Compound; System; Method; Remark; Lower-bound estimate of the decadic logarithm of the uptake-rate ratio of TiN(100) to SiO2 at 150 °C; Lower-bound estimate of the decadic logarithm of the uptake-rate ratio of TiN(100) to SiO2 at 250 °C; Lower-bound estimate of the decadic logarithm of the uptake-rate ratio of TiN(100) to SiO2 at 350 °C; log10(r_TiN(100)/r_SiO2) upper bound (150 °C); log10(r_TiN(100)/r_SiO2) upper bound (250 °C); log10(r_TiN(100)/r_SiO2) upper bound (350 °C)
uncovered TiN(100) compared with amorphous SiO2 having an OH density of 4.1 nm⁻²; "initial uptake of tricarbonyl(trimethylenemethane)ruthenium after the inhibitor HCOOH (100 Pa; a layer with a one-molecule gap in each cell wherever it stays), precursor partial pressure 10 Pa"; transition-state theory on optB88-vdW//r²SCAN+rVV10 (no better than guessing on published processes); "r2SCAN+rVV10 missed its lab check on sticking probabilities; first steps on ideal surfaces, not a film's selectivity; one patch of a glass that a learned potential made; the limits are for a further step that takes 1 s or no time; the reference surface relaxed to a lower form; the slab has a lower form; this approach missed its lab check on selectivity; uptake on SiO2 is rough; uptake on TiN(100) may be too low"; -3.9; -3.1; -2.7; 5.4; 5.0; 4.1